{"compound": "Na2TeO3", "space_group": "P-3", "method": "PBEsol", "average electronic part of the relative permittivity": 3.243, "orientationally averaged refractive index in the long-wavelength limit": 1.801, "n_e − n_o": -0.118}